First-principles data

formula	space group	system	theory	calculated energy band gap [eV]
V-Mn-Fe-In compound VMnFeIn	F-43m	in the unit cell of VMnFeAl	DFT (PBEsol)	0.00
MgCdCu3Sn	P63mc	on the lattice of MgCdCu3Ga	HSE12	0.00
Mn3AlTe6 (manganese aluminum telluride)	Pm	at 4.5 GPa	hybrid DFT (HSE06)	0.00
Ti-In compound Ti5In4	I4/mmm	+6.75% shear deformation between [100] and [001]	SCAN+rVV10	0.00
V2Pt3	Immm	at 1.5 GPa	DFT-LDA	0.00
Ti-W-Co compound Ti5WCo4	P4/mmm	-	HISS	0.00
CsTaCl6 (cesium tantalum chloride)	C2/m	-	mBEEF	3.14
h-W2N3	-	uniaxial [0001] strain of +3.6%	r2SCAN+D3(BJ)	0.00